1. loss of one H atom from adsorbed N2H4 to the Ru(10-15) surface, leaving NH2NH* and H*, at a C2H5 precoverage of 5.9 per nm², 1.35 nm² cell: harmonic transition-state theory on RPBE//rev-vdW-DF2 (remark: the layer has a lower arrangement that the search missed; the barrier may be too high, as the path starts above the reactants' lowest state; the search may have missed a lower arrangement of the layer; the reactant is unbound in this method, so this means little) log10 of the forward rate constant in s⁻¹ (200 °C) 1.4, log10 of the forward rate constant in s⁻¹ (300 °C) 3.3, log10 of the forward rate constant in s⁻¹ (400 °C) 4.6
2. the reaction CoCp(CO)2* → CoCp(CO)* + CO* on Co/Si-terminated CoSi(100) precovered with 14.1 Si per nm², 1.56 nm² cell: harmonic transition-state theory on optB88-vdW//rev-vdW-DF2 (remark: the same calculation in rev-vdW-DF2 missed its lab check on clean surfaces' barriers; the surface itself rearranges; only an estimate, as no saddle converged; may be too fast, as any rise to the separated fragments isn't counted) log10 of the forward rate constant in s⁻¹ (200 °C) 11.5, log10 of the forward rate constant in s⁻¹ (300 °C) 11.7, log10 of the forward rate constant in s⁻¹ (400 °C) 11.8, log10 of the reaction probability per collision from the gas (300 °C) 0.0
3. the reaction CH2N(CH2)CH2CH2N* → CH2N(CH)CH2CH2N* + H* on Co/Si-terminated CoSi2(110): harmonic transition-state theory on RPBE//rev-vdW-DF2 log10 of the forward rate constant in s⁻¹ (200 °C) 7.0, log10 of the forward rate constant in s⁻¹ (300 °C) 8.2, log10 of the forward rate constant in s⁻¹ (400 °C) 9.0, log10 of the backward rate constant in s⁻¹ (300 °C, per site at unit coverages) 8.8
4. the reaction Mo(CH2CHCH2)Cp(CO)2* → Mo(cyclo[CCHCHCHCH])(CH2CHCH2)(CO)2* + H* on Mo(321) precovered with 10.8 NH per nm², 1.67 nm² cell: harmonic transition-state theory on RPBE//rev-vdW-DF2 (remark: an adsorbed state may be short-lived; it may split as it lands; the barrier may be far too high, as the top wasn't joined to the reactant; no saddle, as the path falls straight to the products; may be too fast, as any rise to the separated fragments isn't counted; the reactant is unbound in this method, so this means little) log10 of the forward rate constant in s⁻¹ (200 °C) -5.6, log10 of the forward rate constant in s⁻¹ (300 °C) -2.7, log10 of the forward rate constant in s⁻¹ (400 °C) -0.6
5. Hf(NH3)F4* dissociation to Hf(NH2)F4* + H* on the HfN(100) surface exposing both Hf and N: harmonic transition-state theory on rev-vdW-DF2 (remark: this method missed its lab check on barriers) log10 of the forward rate constant in s⁻¹ (200 °C) 1.9, log10 of the forward rate constant in s⁻¹ (300 °C) 3.6, log10 of the forward rate constant in s⁻¹ (400 °C) 4.8, log10 of the backward rate constant in s⁻¹ (300 °C, per site at unit coverages) -8.3
6. loss of one H atom from adsorbed CH3CH2OH to the Ir(111) surface, leaving CH2CH2OH* and H*, at a CH2CHCH2 precoverage of 2.9 per nm², 1.03 nm² cell: harmonic transition-state theory on optB88-vdW//rev-vdW-DF2 (remark: the same calculation in rev-vdW-DF2 missed its lab check on clean surfaces' barriers) log10 of the forward rate constant in s⁻¹ (200 °C) 1.1, log10 of the forward rate constant in s⁻¹ (300 °C) 2.8, log10 of the forward rate constant in s⁻¹ (400 °C) 4.0, log10 of the backward rate constant in s⁻¹ (300 °C, per site at unit coverages) 5.0
7. reaction Al(C2H5)(acac)* → Al(acac)* + C2H5* on Al/Cu-terminated η2-CuAl(001) (axes b < c < a), acac: acetylacetonate: harmonic transition-state theory on optB88-vdW//rev-vdW-DF2 (remark: the same calculation in rev-vdW-DF2 missed its lab check on barriers; the barrier may be too low, as DFT didn't follow the whole path; a much lower path may exist) log10 of the forward rate constant in s⁻¹ (200 °C) -4.5, log10 of the forward rate constant in s⁻¹ (300 °C) -1.2, log10 of the forward rate constant in s⁻¹ (400 °C) 1.1, log10 of the backward rate constant in s⁻¹ (300 °C, per site at unit coverages) 2.6
8. the reaction SiClI2* → SiI2* + Cl* on Si-terminated HfSi(210) (axes b < c < a): harmonic transition-state theory on optB88-vdW//rev-vdW-DF2 (remark: the same calculation in rev-vdW-DF2 missed its lab check on barriers; only an estimate, as no saddle converged) log10 of the forward rate constant in s⁻¹ (200 °C) 10.7, log10 of the forward rate constant in s⁻¹ (300 °C) 11.1, log10 of the forward rate constant in s⁻¹ (400 °C) 11.3, log10 of the backward rate constant in s⁻¹ (300 °C, per site at unit coverages) 6.5
9. elementary step MoOI2* + * → MoOI* + I* on Mo5Si3(110) with Si termination: harmonic transition-state theory on optB88-vdW//rev-vdW-DF2 (remark: the same calculation in rev-vdW-DF2 missed its lab check on barriers; the barrier may be too low, as DFT didn't follow the whole path) log10 of the forward rate constant in s⁻¹ (200 °C) 3.1, log10 of the forward rate constant in s⁻¹ (300 °C) 4.9, log10 of the forward rate constant in s⁻¹ (400 °C) 6.1, log10 of the backward rate constant in s⁻¹ (300 °C, per site at unit coverages) 2.9
10. the reaction Rh(cod)(Cp)* → Rh(cyclo[CH2CH2CHCHCH2CHCHCH])(Cp)* + H* on Rh(111) precovered with 7.6 O per nm², 1.57 nm² cell, cod: 1,5-cyclooctadiene: harmonic transition-state theory on optB88-vdW//rev-vdW-DF2 (remark: the same calculation in rev-vdW-DF2 missed its lab check on clean surfaces' barriers; the layer rearranges into a higher form than its reference, and a lower one may exist; the layer has a lower arrangement that the search missed; the search may have missed a lower arrangement of the layer; may be too fast, as any rise to the separated fragments isn't counted) log10 of the forward rate constant in s⁻¹ (200 °C) 5.4, log10 of the forward rate constant in s⁻¹ (300 °C) 6.9, log10 of the forward rate constant in s⁻¹ (400 °C) 7.9
11. reaction Al(N(CH3)2)(Cp)* → Al(Cp)* + N(CH3)2* on Al-terminated D023-ZrAl3(110): harmonic transition-state theory on rev-vdW-DF2 (remark: this method missed its lab check on barriers) log10 of the forward rate constant in s⁻¹ (200 °C) 5.3, log10 of the forward rate constant in s⁻¹ (300 °C) 6.8, log10 of the forward rate constant in s⁻¹ (400 °C) 7.8, log10 of the backward rate constant in s⁻¹ (300 °C, per site at unit coverages) 5.3
12. the reaction CH3CH(CH3)NC(CH3)N* → CH3CH(CH3)NCCH3* + N* on Al/Cu-terminated θ-CuAl2(101): harmonic transition-state theory on r2SCAN+rVV10//rev-vdW-DF2 (remark: the same calculation in rev-vdW-DF2 missed its lab check on barriers; the surface itself rearranges) log10 of the forward rate constant in s⁻¹ (200 °C) -0.6, log10 of the forward rate constant in s⁻¹ (300 °C) 1.5, log10 of the forward rate constant in s⁻¹ (400 °C) 3.1
13. reaction Mo(N(CH3)2)2* → Mo(N(CH3)2)* + N(CH3)2* on Mo/Si-terminated tetragonal MoSi2(110): harmonic transition-state theory on optB88-vdW//rev-vdW-DF2 (remark: the same calculation in rev-vdW-DF2 missed its lab check on barriers) log10 of the forward rate constant in s⁻¹ (200 °C) -3.3, log10 of the forward rate constant in s⁻¹ (300 °C) -0.5, log10 of the forward rate constant in s⁻¹ (400 °C) 1.4, log10 of the backward rate constant in s⁻¹ (300 °C, per site at unit coverages) 5.4
14. the reaction AlH2(acac)* → AlH2* + acac* on Al-terminated NiAl(100), acac: acetylacetonate: harmonic transition-state theory on rev-vdW-DF2 (remark: this method missed its lab check on barriers; a bond is so stretched that an adsorbate may be little more than its pieces) log10 of the forward rate constant in s⁻¹ (200 °C) 4.0, log10 of the forward rate constant in s⁻¹ (300 °C) 5.7, log10 of the forward rate constant in s⁻¹ (400 °C) 6.9
15. Ta(CH3)3Cl2* + H* → Ta(CH3)3Cl* + HCl* on Si-terminated TaSi2(10-12) with a H precoverage of 13.8 per nm², 1.53 nm² cell: harmonic transition-state theory on r2SCAN+rVV10//rev-vdW-DF2 (remark: the same calculation in rev-vdW-DF2 missed its lab check on clean surfaces' barriers; the surface itself rearranges; the layer rearranges into a higher form than its reference, and a lower one may exist; may be too fast, as any rise to the separated fragments isn't counted) log10 of the forward rate constant in s⁻¹ (200 °C, per site at unit coverages) -9.4, log10 of the forward rate constant in s⁻¹ (300 °C, per site at unit coverages) -5.4, log10 of the forward rate constant in s⁻¹ (400 °C, per site at unit coverages) -2.6
16. reaction SiH3Cl* → SiH3* + Cl* on Si-terminated IrSi(011) (axes b < a < c) precovered with 4.4 PF3 per nm², 1.57 nm² cell: harmonic transition-state theory on optB88-vdW//rev-vdW-DF2 (remark: the same calculation in rev-vdW-DF2 missed its lab check on clean surfaces' barriers; only an estimate, as no saddle converged) log10 of the forward rate constant in s⁻¹ (200 °C) 2.2, log10 of the forward rate constant in s⁻¹ (300 °C) 3.6, log10 of the forward rate constant in s⁻¹ (400 °C) 4.5, log10 of the reaction probability per collision from the gas (300 °C, if the layer doesn't block it) -8.4
17. the reaction HCOOH* → HCO* + OH* on Pt(111): harmonic transition-state theory on optB88-vdW//rev-vdW-DF2 (remark: the same calculation in rev-vdW-DF2 missed its lab check on barriers) log10 of the forward rate constant in s⁻¹ (200 °C) 3.1, log10 of the forward rate constant in s⁻¹ (300 °C) 4.6, log10 of the forward rate constant in s⁻¹ (400 °C) 5.7, log10 of the backward rate constant in s⁻¹ (300 °C, per site at unit coverages) 9.8, log10 of the reaction probability per collision from the gas (300 °C) -6.4
18. reaction Al(Me-amd)* → Al* + Me-amd* on Al/Ru-terminated RuAl(110), Me-amd: N,N'-dimethylacetamidinate: harmonic transition-state theory on optB88-vdW//rev-vdW-DF2 (remark: the same calculation in rev-vdW-DF2 missed its lab check on barriers; DFT didn't follow the whole path) log10 of the forward rate constant in s⁻¹ (200 °C) 1.8, log10 of the forward rate constant in s⁻¹ (300 °C) 3.2, log10 of the forward rate constant in s⁻¹ (400 °C) 4.3, log10 of the backward rate constant in s⁻¹ (300 °C, per site at unit coverages) 7.8
19. I2* dissociation to 2 I* on NiSi(111) (Ni/Si termination, 13.0 O/nm² precoverage), 1.16 nm² cell: harmonic transition-state theory on optB88-vdW//rev-vdW-DF2 (remark: the same calculation in rev-vdW-DF2 missed its lab check on clean surfaces' barriers; the surface itself rearranges; the layer rearranges into a lower form than its reference; an adsorbed state may be short-lived; the layer has a lower arrangement that the search missed; counts from the reactant's rearranged layer; the top may be too high, as its layer is in a higher form than the reactant's; may include a further rebuilding of the surface; only an estimate, as no saddle converged) log10 of the forward rate constant in s⁻¹ (200 °C) 8.3, log10 of the forward rate constant in s⁻¹ (300 °C) 9.0, log10 of the forward rate constant in s⁻¹ (400 °C) 9.5
20. SiH3N(CH3)2* → SiH2N(CH3)2* + H* on I-precovered, Si-terminated Mo3Si(110) (5.9 I/nm²), 1.35 nm² cell: harmonic transition-state theory on r2SCAN+rVV10//rev-vdW-DF2 (remark: the same calculation in rev-vdW-DF2 missed its lab check on clean surfaces' barriers; the layer rearranges into a higher form than its reference, and a lower one may exist; getting through the layer probably has a higher barrier; may be too fast, as any rise to the separated fragments isn't counted) log10 of the forward rate constant in s⁻¹ (200 °C) -0.4, log10 of the forward rate constant in s⁻¹ (300 °C) 1.2, log10 of the forward rate constant in s⁻¹ (400 °C) 2.4, log10 of the reaction probability per collision from the gas (300 °C, if the layer doesn't block it) -11.7
21. reaction Ni(CH2CHCH)(Cp)* → Ni(Cp)* + CH2CHCH* on Al-terminated Ni2Al3(10-11): harmonic transition-state theory on optB88-vdW//rev-vdW-DF2 (remark: the same calculation in rev-vdW-DF2 missed its lab check on barriers) log10 of the forward rate constant in s⁻¹ (200 °C) 11.6, log10 of the forward rate constant in s⁻¹ (300 °C) 11.9, log10 of the forward rate constant in s⁻¹ (400 °C) 12.0, log10 of the backward rate constant in s⁻¹ (300 °C, per site at unit coverages) 3.9